First-principles data

zinc- and titanium-codoped wurtzite AlN, with 16.7% and 16.7% of cation sites occupied, respectively ((0001) film, +3% biaxial strain, one Al32Zn8Ti8N48 SQS) was studied in HSE06 on r2SCAN+rVV10 geometries (remark: this method missed its lab check), where its computed energy gap (counting any defect levels) equals 2.5 eV.
A Zn atom (bonded to 4 O; 4.00 Å from the defect) at an O vacancy (charge 0; the missing O was bonded to 1 In and 3 Zn; nearest metals Zn at 1.4 Å, Zn at 1.8 Å, In at 2.0 Å, Zn at 2.5 Å and Zn at 3.1 Å) in amorphous In-Zn-O with In:Zn = 1:3 was studied in LAK on r2SCAN geometries (remark: such values missed their lab check; a learned potential made the glass; the structure isn't a minimum in HSE06), where its ⁶⁷Zn C_Q equals -12.6 MHz.